When the B self-interstitial in boron nitride (BN) (#216) (charge 0, spin 1/2, about C2v symmetry, nucleus: B with 4 N at 1.54 to 1.58 Å, 2.43 Å from the atom with the most spin, mean of 2 alike) is calculated with HSE (remark: in a test radical the isotropic part was over 25% off the all-electron value), the smallest-magnitude ¹¹B A-tensor principal component is 2.34 MHz, the boron-11 HFC principal value (second largest in magnitude) is 2.52 MHz, the largest-magnitude principal value of A(¹¹B) is 5.63 MHz and the core spin-polarisation contribution to the ¹¹B Fermi contact term is 0.11 MHz.

When the reaction Si-O + H2O → Si-OH + H-O of one molecule with one Si-O bond in non-crystalline Y₂Si₂O₇ (at one 1.57 Å bond picked for a low transition state, with the attacked Si bonded to 4 O, and the leaving O to 1 Si and 1 Y at an angle of 139° to the bond, with the molecule beside it, before it reacts) is calculated with r²SCAN+rVV10 (remark: a learned potential made the glass; other bonds change too), the interatomic distance from the attacked Si center to the leaving-group O is 1.57 Å, the distance from the molecule-derived O to the attacked Si site is 3.35 Å, the d(O_molecule–H_transferred) is 1.02 Å and the distance between the leaving O and the transferred H is 3.37 Å.

When the gas-phase DI channel e⁻ + BHFCl → 2e⁻ + BFCl⁺ + H is calculated with B2GP-PLYP-D3(BJ)//ωB97X-D3(BJ) (remark: not checked against measurements), the 0 K thermochemical threshold energy is 12.30 eV.

We ran HSE on C replacing Si in sinoite (disilicon dinitride oxide) (Δμ_i = 0 for all elements, relative to the elemental phases) (remark: not checked against measurements) and found that its formation energy for E_F in the middle of the band gap is 6.02 eV, its preferred defect charge q with the electron chemical potential at mid-gap is 0.00 e, its defect formation energy of the 0 charge state for E_F at the valence band edge is 6.02 eV and its defect formation energy of the -2 charge state for E_F at the valence band edge is 16.43 eV.

We ran RPBE on InP (F-43m) (under a constant hydrostatic pressure of 8 GPa) and found that its a is 5.794 Å. Experimentally, InP (cubic, F-43m) at ambient pressure has a = 5.869 Å.

When an In atom (neighbours O at 2.11, 2.19, 2.24, 2.26 and 2.27 Å; H at 1.86 Å; nearest metal In at 3.26 Å; 1.86 Å from the defect) at interstitial H (charge -1; as H on metal; nearest metals In at 1.9 Å, In at 2.0 Å, Zn at 3.1 Å, Zn at 3.3 Å and Zn at 3.5 Å) in amorphous In-Ga-Zn-O (In:Ga:Zn = 2:1:2) is calculated with LAK on r²SCAN geometries (remark: such values missed their lab check, which had only other elements; a learned potential made the glass; usually not the lowest form at this charge; includes a lasting rearrangement of the glass; the sign means little, as η is near 1), the ¹¹⁵In quadrupole coupling C_Q (eQV_zz/h) is 118 MHz and the quadrupolar asymmetry parameter η_Q is 0.90.

We ran HSE06 on r²SCAN geometries on a Zn atom (neighbours O at 1.87, 1.88 and 2.06 Å; nearest metal In at 2.81 Å; 2.02 Å from the defect) at an O vacancy (charge +1; the missing O was bonded to 3 In and 1 Zn; nearest metals In at 2.0 Å, Zn at 2.0 Å, In at 2.4 Å, In at 2.8 Å and Zn at 3.7 Å) in amorphous In-Ga-Zn oxide (In:Ga:Zn = 1:1:2) (remark: not checked against measurements; a learned potential made the glass; the isotropic part lacks core polarization; this form is never the stable one in HSE06) and found that its ⁶⁷Zn isotropic hyperfine parameter A_iso is 94.0 MHz, its principal ⁶⁷Zn HFCC (smallest in magnitude) is 84.0 MHz, its ⁶⁷Zn hyperfine tensor eigenvalue of second-largest magnitude is 87.0 MHz and its largest-magnitude principal component of the zinc-67 hyperfine interaction is 110 MHz.

We ran r²SCAN-D4//ωB97X-D3(BJ) on the gas-phase ion-pair formation e⁻ + TaF5(thf) → TaF4(thf)⁺ + F⁻ + e⁻ (thf: tetrahydrofuran) (remark: not checked against measurements) and found that its 0 K thermochemical threshold energy is 9.02 eV.

We ran rev-vdW-DF2 on an ordered monolayer of the thiol C6H6S (R-SH → RS* + ½ H2, R = phenyl) on pristine W(110) (2-molecule cell, 4.04 molecules/nm²) and found that its mean molecule–substrate bond count is 3 per molecule and its average S(molecule)–W(surface) bond distance is 2.45 Å.

We ran PBEsol + harmonic transition-state theory on rescaled r²SCAN geometries and vibrations on O interstitial migration in Al₃Ni₂ (#164) (direction of highest diffusivity, in the (001) plane, exposed to O₂ at 1 bar, treated as a dilute solid solution with no compound precipitation) (remark: not checked against measurements; a lower path may have been missed; reaching this path from the most stable site may cost more; beyond the dilute limit, so only a formal value) and found that its log10 permeability in atoms/(m·s) at 100 °C is 39.7, its log10 permeability in atoms/(m·s) at 400 °C is 29.7 and its log10 permeability in atoms/(m·s) at 800 °C is 25.1.

We ran r²SCAN on HSE06 geometries on a pair made of an O vacancy defect and a Ti vacancy defect in rutile titanium dioxide (#136) (charge -1, spin 1/2, about C1 symmetry, nucleus: O with 3 Ti at 1.93 to 2.00 Å, 2.65 Å from the atom with the most spin) (remark: this charge is never the stable one; in a test radical the isotropic part was over 25% off the all-electron value) and found that its isotropic ¹⁷O hyperfine constant A_iso is -6.01 MHz and its anisotropic part b of the ¹⁷O hyperfine interaction (A∥ = a_iso + 2b) is -4.41 MHz.

When the reaction Zr-O + NH3 → Zr-NH2 + H-O of one molecule with one Zr-O bond in non-crystalline ZrO₂ (bond selected as typical, Zr–O distance 2.04 Å, first shell of 6 O for the attacked Zr and 3 Zr for the leaving O, Zr–O–Zr angles involving the bond 106°, 142°) is calculated with rev-vdW-DF2 on r²SCAN+rVV10 geometries (remark: the same calculation in r2SCAN+rVV10 missed its lab check on reaction energies; a learned potential made the glass; other bonds change too; the search is unsure in glasses with a metal; the molecule splits at another bond first; the attacked bond doesn't fully break), the E(product) − E(empty glass) − E(free molecule) is 1.93 eV.

We ran RPBE//rev-vdW-DF2 on decomposition of adsorbed CCHCCHCO to adsorbed CHCCHC and adsorbed CO on the Ni(111) surface (remark: not checked against measurements) and found that its ΔE_rxn (species adsorbed separately) is -0.86 eV.

When the reaction N-H* + Hf(NMe2)4 → N-Hf(NMe2)3* + HNMe2 (Hf(NMe2)4 = tetrakis(dimethylamido)hafnium) at a full inhibitor layer of acetic acid (bound by AcOH + NH2* → C2H3O2* + NH3; 4.3 per nm²), less one molecule per cell, on amorphous Si3N4 with 4.3 NH2 and 4.3 NH per nm² (1.16 nm² cell) is calculated with ωB97M-V//r²SCAN+rVV10 (remark: not checked against measurements; its edge-sharing tetrahedra may be unusually reactive; one patch of a glass that a learned potential made; the slab has a lower form), the transition-state energy relative to the separated reactants is 0.02 eV, the activation barrier from the adsorbed state is 1.27 eV, the shift of the transition-state energy by the inhibitor, inhibited less uninhibited surface, each at its best site is 1.01 eV, the energy of the adsorbed products relative to the separated reactants is -1.36 eV and the ΔE, separated reactants → separated products is -1.01 eV.

When the AlH(CH₃)₂* + TiCl₄* ⟶ AlH(CH₃)₂Cl* + TiCl₃* step at the Al-terminated γ-TiAl (110) slab is calculated with harmonic transition-state theory on optB88-vdW//rev-vdW-DF2 (remark: the same calculation in rev-vdW-DF2 missed its lab check on barriers), the log10 k_fwd (s⁻¹ per site, unit coverages) at 200 °C is 5.6, the log10 k_fwd (s⁻¹ per site, unit coverages) at 300 °C is 7.1 and the log10 k_fwd (s⁻¹ per site, unit coverages) at 400 °C is 8.1.

When WCl5 adsorbed on bare Rh(111) (coverage 1.01 per nm², intact) is calculated with r²SCAN+rVV10 (remark: the clean slab may have lower forms; at best metastable, as a reacted form is lower in r2SCAN+rVV10), the surface preparation energy (distortion to the adsorption geometry) is 0.35 eV, the adsorbate deformation energy is 2.45 eV, the interaction energy of adsorbate and substrate frozen in their adsorbed geometries is -7.38 eV, the nonlocal dispersion contribution to the adsorption energy is -0.99 eV, the change in zero-point energy upon adsorption is 0.02 eV and the highest harmonic ν̃ of the adsorbate is 344 cm-1.